DFT results

## LuGaO3 (Pm-3m)
MACE-MPA-0 (machine-learned potential) results
remark: without LO-TO splitting
highest zone-center phonon: 749 cm-1

## GaCoRuNb (No. 216)
PET-OMat-S (machine-learned potential) results
remark: without LO-TO splitting
highest zone-center phonon: 199 cm-1

## Y2CoMoO6 (R-3)
GGA-PBEsol results
remark: not the ground state; without LO-TO splitting
highest zone-center phonon: 606 cm-1

## NiVSc2O6 (No. 14)
MACE-MPA-0 (machine-learned potential) results
remark: without LO-TO splitting
highest zone-center phonon: 677 cm-1

## NbTlBa2O6 (No. 148)
MACE-MPA-0 (machine-learned potential) results
remark: without LO-TO splitting
highest zone-center phonon: 688 cm-1

## ZnCoBa2N (No. 123)
HSE results
remark: without LO-TO splitting
highest zone-center phonon: 754 cm-1

## Hf3Rh2PtAl3 (P-62m)
SevenNet-0 (machine-learned potential) results
remark: doubtful: it relaxed to a cell whose proportions differ from the given one's by over 8%; without LO-TO splitting
highest zone-center phonon: 286 cm-1

## Cu5Ag2Al (No. 12)
PET-OMat-S (machine-learned potential) results
remark: without LO-TO splitting
highest zone-center phonon: 256 cm-1